IrMn₂Ni (I-4m2) by r2SCAN with spin–orbit coupling => m_orb(Ni) for M ∥ c -0.006 Bohr magnetons, Ni orbital moment for magnetization along the b axis 0.003 Bohr magnetons, Ir orbital moment for magnetization along the b axis 0.023 Bohr magnetons
BaF₆Tc (R-3) by r2SCAN with spin–orbit coupling => m_orb(Tc) for M ∥ c -0.047 Bohr magnetons, m_orb(F) for M ∥ c 0.003 Bohr magnetons, Tc orbital moment for magnetization along the a axis -0.054 Bohr magnetons, F orbital moment for magnetization along the a axis 0.003 Bohr magnetons
Fe₄NbP₂ (P4₂/mnm) by r2SCAN with spin–orbit coupling => m_orb(Nb) for M ∥ c 0.010 Bohr magnetons, m_orb(Fe) for M ∥ c 0.056 Bohr magnetons, Nb orbital moment for magnetization along the a axis -0.001 Bohr magnetons, Fe orbital moment for magnetization along the a axis 0.051 Bohr magnetons
Co₂Fe (P4/mmm) by r2SCAN with spin–orbit coupling => m_orb(Fe) for M ∥ c 0.053 Bohr magnetons, Fe orbital moment for magnetization along the a axis 0.054 Bohr magnetons
MnSi2 (P4/mmm) by r2SCAN with spin–orbit coupling => Mn orbital moment for magnetization along the a axis 0.035 Bohr magnetons
Br₂Mn (R-3m) by r2SCAN with spin–orbit coupling => m_orb(Mn) for M ∥ c 0.012 Bohr magnetons, m_orb(Br) for M ∥ c 0.002 Bohr magnetons, Mn orbital moment for magnetization along the a axis 0.012 Bohr magnetons, Br orbital moment for magnetization along the a axis 0.003 Bohr magnetons
EuAl2Si2O8 (P-3) by r2SCAN with spin–orbit coupling => m_orb(Eu) for M ∥ c 0.006 Bohr magnetons, Eu orbital moment for magnetization along the a axis 0.006 Bohr magnetons
Co₂Se₄V (C2/m) by r2SCAN with spin–orbit coupling => m_orb(Co) for M ∥ [1 0 0.30] 0.028 Bohr magnetons, m_orb(V) for M ∥ [1 0 0.30] -0.032 Bohr magnetons
As₂CaCr₂ (I4/mmm) by r2SCAN with spin–orbit coupling => m_orb(Cr) for M ∥ c -0.006 Bohr magnetons, Cr orbital moment for magnetization along the a axis -0.011 Bohr magnetons
Ni2RhAu (P4/mmm) by r2SCAN with spin–orbit coupling => m_orb(Rh) for M ∥ c 0.077 Bohr magnetons, Rh orbital moment for magnetization along the a axis 0.075 Bohr magnetons
Fe₆IrNi₅ (Cmmm) by r2SCAN with spin–orbit coupling => m_orb(Ir) for M ∥ c 0.052 Bohr magnetons, Ir orbital moment for magnetization along the a axis 0.037 Bohr magnetons
NiRhPtAl (I-4m2) by r2SCAN with spin–orbit coupling => Al orbital moment for magnetization along the a axis -0.002 Bohr magnetons
Fe₃MnRh₄ (P4/mmm) by r2SCAN with spin–orbit coupling => m_orb(Mn) for M ∥ c 0.016 Bohr magnetons, m_orb(Rh) for M ∥ c 0.064 Bohr magnetons, Mn orbital moment for magnetization along the a axis 0.016 Bohr magnetons, Rh orbital moment for magnetization along the a axis 0.064 Bohr magnetons
AgPd₆V (P4/mmm) by r2SCAN with spin–orbit coupling => m_orb(V) for M ∥ c 0.022 Bohr magnetons, V orbital moment for magnetization along the a axis 0.021 Bohr magnetons
HfMn₈Ta₃ (P3m1) by r2SCAN with spin–orbit coupling => m_orb(Hf) for M ∥ [1 0.50 −0.09] -0.015 Bohr magnetons, m_orb(Hf) for M ∥ [0.30 0.15 1] -0.033 Bohr magnetons
V5Ru2Rh (I4/mmm) by r2SCAN with spin–orbit coupling => m_orb(Ru) for M ∥ c 0.014 Bohr magnetons, m_orb(Rh) for M ∥ c 0.004 Bohr magnetons, Ru orbital moment for magnetization along the a axis 0.014 Bohr magnetons, Rh orbital moment for magnetization along the a axis 0.006 Bohr magnetons